First-principles data

formula & space group & case & method & remark & result \\
\hline
surface reaction MoO$_2$I$_2$_ads → MoOI$_2$_ads + O_ads on Mo(321) with 10.8 × 10¹⁴ cm⁻² of preadsorbed H & - & lateral cell area: 1.11 nm² & harmonic transition-state theory on rev-vdW-DF2 & this method missed its lab check on clean surfaces' barriers; the layer rearranges into a higher form than its reference, and a lower one may exist; it may split as it lands; may be too fast, as any rise to the separated fragments isn't counted & log10 of the forward rate constant in s⁻¹ at 200 °C 7.2; log10 of the forward rate constant in s⁻¹ at 300 °C 8.3; log10 of the forward rate constant in s⁻¹ at 400 °C 9.1 \\
GeSe$_2$ (amorphous) & - & one H2O molecule, at the migration bottleneck of one glass model, centred 1.84 Å from the nearest atom before gas insertion, tightest contact 2.30 Å from guest H to host Se & transition-state theory on r2SCAN+rVV10 & not checked against measurements; a learned potential made the glass; may hold only below about 10^3 Pa; a lower path may be missing; uncertain by an order of magnitude or more; a real film may be far more permeable & log10 of that cell's dilute-gas permeability in mol/(m s Pa) at 25 °C -16.1 \\
polar orthorhombic (Pca21) Hf0.5Zr0.5O2 with Er on 6.25% of the cation sites and compensating vacancies on 1.56% of the O sites & - & (111) film at +2% biaxial strain, one quasi-random Hf15Zr15Er2O63 cell, lowest unconstrained path found for polarization reversal in 32 formula units & GGA-PBEsol & not checked against measurements & energy barrier for polarization reversal 18.8 meV per formula unit \\
bare W(110) & - & C atom (in C5H4; bonded to 2 C, and to 2 W of the surface) of the adsorbed product of the step C5H5* → C5H4* + H* (earlier: Cp is adsorbed alone), coverage 0.88 per nm² & r2SCAN+rVV10 & the product may have lower forms & d$_{min}$(C–C) 1.44 Å; upper end of the C–C bond-length range 1.45 Å; closest C–W contact distance to the surface 2.17 Å; largest C(adsorbate)–W(surface) bond distance 2.37 Å; height along the surface normal, measured from the adsorbate-free slab's topmost heavy atom 1.8 Å \\
non-centrosymmetric orthorhombic Pca21 HfO$_2$ co-substituted with N on 3.12% of the anion positions and H on 3.12% of the anion positions & - & crossing pathway (O through the cation planes, via Pbcm), uniform ferroelectric switching in a Hf$_{32}$O$_{60}$N$_2$H$_2$ supercell at zero stress & HSE06 on r2SCAN+rVV10 geometries & - & calculated energy gap (at the transition state) 5.32 eV \\
adsorbate-free Ir(111) surface & - & ordered monolayer of the phosphonic acid C11H23O3P (R-PO(OH)2 → RPO3H* + ½ H2, R = undec-10-enyl) & BEEF-vdW on rev-vdW-DF2 geometries & not checked against measurements; a thicker slab probably binds a little more strongly; a small difference, which magnifies errors & reaction energy per additional molecule as coverage goes from 3.93 to 4.49 nm⁻² (negative if favourable) -0.1 eV; reaction energy per additional molecule as coverage goes from 4.49 to 5.24 nm⁻² (negative if favourable) -1.2 eV \\
wurtzite aluminum nitride & - & sulfur–silicon defect pair (S$_\text{N}$–Si$_\text{Al}$), charge +1, spin 1/2, about Cs symmetry, nucleus: N with 1 Si at 1.78 Å and 3 Al at 1.93 Å, 1.78 Å from the atom with the most spin & r2SCAN on HSE06 geometries & - & ¹⁴N nuclear quadrupole coupling constant 1.02 MHz; integrated spin magnetization in the atom's Voronoi volume 0.050 electrons \\
pristine TiN (100) facet & - & surface Ti atom (bonded to 5 N, and to C of the adsorbate; 0.1 Å above the adsorbate-free surface's top heavy atom) beside the adsorbed product of the step GaEt3 → GaEt2* + Et*, adsorption density 0.86 nm⁻² & RPBE ΔSCF on r2SCAN+rVV10 geometries & its lab check passed, but had no case like this; the product may have lower forms & XPS chemical shift of Ti 2p3/2 from the substrate component 0.26 eV \\
gaseous AlMe2(Me-amd) & - & name: (N,N'-dimethylacetamidinato)dimethylaluminium & binary-encounter-Bethe (BEB) theory on G0W0 levels//ωB97X-D3(BJ) & not checked against measurements & electron impact energy at maximum σ$_{ion}$ 71 eV \\
SiO$_2$(101) (α-cristobalite, 4.9 single silanols/nm²) & - & band of the O-H stretch of OH bonded to Mg and Si (one mode per cell) at the reacting site after the step O-SiMe3* + MgCp2 → O-Mg(C5H5)* + Si(C5H5)Me3 (earlier: SiMe3(NMe2) binds at O-H and loses NMe2 as HNMe2), A$_{cell}$ = 1.6 nm² & GGA-PBEsol & not checked against measurements; the product may have lower forms; rough, from few k-points & infrared intensity per cell, sum of the two in-plane polarizations 53 km/mol \\
N$_3$Nb$_4$ & I4/mmm & indium-on-nitrogen substitution (In$_\text{N}$), most favorable crystallographically distinct site & r2SCAN meta-GGA & - & In Bader charge -0.80 e; local magnetic moment on In 0 μ_B; Ω$_{rel}$ 19.5 Å³; shortest In-Nb interatomic distance 2.51 Å; shortest In-N interatomic distance 3.12 Å \\
TaSi2 & P6222 & C migration by the interstitial mechanism, at the highest saddle for diffusion along [001], C next to 1 Si and 1 Ta & r2SCAN meta-GGA & - & C Bader charge -1.80 e; C Bader volume 11.1 Å³ \\
formation of Rh(GeH$_3$)(CO)$_4$ from RhH(CO)$_4$ and GeH$_2$ via gas-phase insertion & - & - & ωB97X-D3(BJ) & - & Rh–H bond distance (reacting bond, first reactant) 1.58 Å; Mayer bond order in reactant 1 of the Rh–H bond involved in the reaction 0.78; Rh Hirshfeld charge (first reactant) 0.16 e \\
reaction SiC(CH3)(NCH3)2* → Me-amd* + Si* on Ni/Si-terminated NiSi(010) (axes b < a < c) & - & Me-amd: N,N'-dimethylacetamidinate & harmonic transition-state theory on optB88-vdW//rev-vdW-DF2 & the same calculation in rev-vdW-DF2 missed its lab check on barriers & log10 k$_b$ (s⁻¹ per site, unit coverages) at 300 °C 1.0 \\
bare NiAl(110) & - & etch step CHF3(g) → CHF (on 1 Ni) + 2 F (each on 1 Al) (CHF3 breaking its C-F bond), 0.92 nm² cell & r2SCAN+rVV10 & - & ZPE contribution to the adsorption energy of the unreacted adsorbed state 0.01 eV; reaction ZPE change, ΔZPE_rxn (product minus separated reactants) -0.12 eV \\
gas-phase oxidative addition CuCp + SiH4 → CuH(SiH3)Cp & - & - & CCSD(T)//ωB97X-D3(BJ) & the same calculation in ωB97M-V missed its lab check on transition metals' reaction enthalpies; a species has a lower, rearranged form; a species is a high-lying triplet, not what would really form & heat of reaction ΔH at 298 K 184.3 kJ mol⁻¹ \\
amorphous In-Ga-Zn oxide (In:Ga:Zn = 2:1:3) & - & Ga atom (bonded to 4 O; 2.97 Å from the defect) at an O vacancy holding one H (charge +1; as H on metal; the missing O was bonded to 2 In and 1 Ga; nearest metals In at 2.1 Å, In at 2.3 Å, Ga at 2.7 Å, Zn at 3.0 Å and Ga at 3.2 Å) & r2SCAN meta-GGA & not checked against measurements; a learned potential made the glass; includes a lasting rearrangement of the glass; without the cell's charged background, about 0.2 eV higher per unit of positive charge; with the core hole its sign may differ & initial-state Ga 1s core-level shift (CLS) from the mean Ga binding energy in the defect-free film 0.14 eV; defect-induced initial-state shift in the Ga 1s binding energy of the same atom 0.02 eV \\
α-molybdenum monoboride & - & - & RPBE & not checked against measurements & ballistic-limit conductance per cross-sectional area, current crossing the (001) plane 0.581 ×10¹⁵ S/m²; ballistic-limit conductance per cross-sectional area, current crossing the (100) plane 0.770 ×10¹⁵ S/m²; ballistic-limit conductance per cross-sectional area, current crossing the (110) plane 0.749 ×10¹⁵ S/m²; ballistic-limit conductance per cross-sectional area, current crossing the (101) plane 0.767 ×10¹⁵ S/m²; ballistic-limit conductance per cross-sectional area, current crossing the (111) plane 0.747 ×10¹⁵ S/m²; orientation-averaged ballistic conductance per unit area 0.712 ×10¹⁵ S/m² \\
loss of H⁺ from [Y(C$_2$H$_4$NO$_2$)(H$_2$O)$_6$]²⁺ to form [Y(C$_2$H$_4$NO$_2$)(OH)(H$_2$O)$_5$]⁺ in aqueous solution & - & ligand, in any protonation state: glycinate & ωB97M-V/SMD//B3LYP-D4 with 12 explicit outer waters & this method missed its lab check; the method's mean absolute error on like measurements is 1.6 log units & pKa value at 25 °C 7.4; standard free energy of reaction (ΔG°_r, 25 °C) 42.4 kJ mol⁻¹ \\
hydroxylated monoclinic ZrO$_2$(001) with 7.5×10¹⁴ bridging OH/cm², after adsorbing 5.6×10¹⁴ HCl/cm² & - & A = 1.07 nm² per surface cell & r2SCAN+rVV10 & a rebuilt layer, which a real surface needn't reach & initial mean Bader charge of surface Zr later bonded to 1 added Cl 2.68 e; mean atoms-in-molecules (AIM) Bader charge after the modification for surface Zr having 1 added Cl in its coordination shell 2.68 e; initial mean bond distance to back-bonded O neighbors, intact bonds, for surface Zr that takes up 1 added Cl 2.170 Å; average length of the unbroken Zr–O back bonds after surface modification, for surface Zr atoms with 1 added Cl attached 2.135 Å \\
product complex of the gas-phase ligand exchange AlH(C2H5)2 + AlH3 → AlH2(C2H5) + AlH2(C2H5) & - & singlet state & ωB97X-D3(BJ) & - & d(Al–C) for the bond formed by the reaction 1.95 Å; MBO(Al–C) for the bond formed during the reaction 1.06 \\
In-Ga-Zn oxide (amorphous, 3:2:1 metal atomic ratio) & - & O atom (bonded to 2 In and 1 Ga at 1.90 to 2.20 Å), quenched structure 7, no defects & LAK on r2SCAN geometries & such values missed their lab check; a learned potential made the glass; the sign means little, as η is near 1 & ¹⁷O quadrupolar coupling constant C_Q 4.78 MHz \\
Al$_3$Cu$_2$ & P-3m1 & site-exchange disorder, long-range order parameter S = 0.75, with 1 fully ordered and 0 fully disordered & GGA-PBEsol & a cell changed shape, which a film might not allow & atomic RMSD from ideal lattice sites 0.31 Å; maximum principal strain relative to the perfect crystal at equal volume, in any cell, ±2 percentage points 5.2 % \\
silicon (Si) & Fd-3m & Na on an interstitial site at the Shockley partial with a 30° angle between Burgers vector and dislocation line, Burgers vector 1/6⟨112⟩, line along ⟨110⟩, glide plane (111), core structure: glide set, with its core atoms paired along the line, one defect per 15.4 Å of line & r2SCAN meta-GGA & - & nearest-neighbor distance of Na at the dislocation core, charge state +1 2.75 Å; Löwdin charge on Na at the dislocation core in charge state +1 0.77 e; distance from the dislocation core center to the most stable site, q = +1 0.9 Å; percentage excess in Voronoi volume, in the pristine core, at its preferred site in charge state +1 3.1 % \\
rhodium (Rh) & Fm-3m & Mn_Rh + O_i defect complex, 108-atom host supercell & r2SCAN meta-GGA & not checked against measurements & E$_b$ of the most stable configuration found (E$_b$ > 0 for attraction) 0.611 eV \\
Au at the Σ11 (113)[1-10] symmetric tilt grain boundary in fcc Cu & - & substituting on the most compressed Cu site, one solute atom per 0.85 nm² & r2SCAN meta-GGA & this method missed its lab check & solute binding energy relative to a substitutional site in bulk Cu, negative if bound 0.01 eV \\
threefold-coordinated (sp²) amorphous BN & - & reaction B-N + H2S → B-SH + H-N of one molecule with one B-N bond, unreacted host alone, one representative scissile bond (1.51 Å), target B centre bound to 3 N, leaving-group N bound to 3 B at 102° and 125° to the scissile bond & r2SCAN+rVV10 & the glass is a bond-switching model & Bader effective charge of the B being attacked 2.27 e; leaving N Bader charge -2.25 e \\
clean SnO$_2$(110) (rutile) & - & ligand transfer O* + COF2 → O-COF* + F*, which hands F to a top Sn atom (originally bonded to 5 O), A = 1.29 nm² per surface cell & r2SCAN+rVV10 & sensitive to the slab's thickness & length of the newly formed F-Sn bond in the product 1.92 Å; length of the newly formed C-O bond in the product 1.29 Å \\
Ru & P63/mmc & Si-N pair (Si on Ru's site and interstitial N), 96-site supercell, 4.50 Å apart, sharing 1 host neighbour, N beside 6 Ru & r2SCAN meta-GGA & - & shortest N-Ru interatomic distance 1.99 Å \\
amorphous Ga-Zn oxide (Ga:Zn = 1:2) & - & Zn atom (bonded to 4 O at 1.93 to 2.02 Å), defect-free, quenched sample 7 & r2SCAN with semicore states & such values missed their lab check; a learned potential made the glass & ⁶⁷Zn quadrupole coupling constant (C_Q) -14.9 MHz \\
Li atom dissolved interstitially in amorphous Ta$_{75}$Si$_{25}$ & - & inserted into the largest voids, then relaxed, average over sites & PBEsol on r2SCAN geometries & the same calculation in r2SCAN missed its lab check; a learned potential made the glass; single hops understate the barrier to diffusion & minimum single-hop barrier 0.81 eV; solution energy at the saddle point of the lowest-barrier hop, relative to bulk Li 2.17 eV \\
the gas-phase dissociative electron attachment e⁻ + Te(tBu)Cl → Te(tBu)⁻ + Cl & - & - & ωB97M-V//ωB97X-D3(BJ) & not checked against measurements & minimum energy thermochemically required for the reaction at 0 K 0.96 eV \\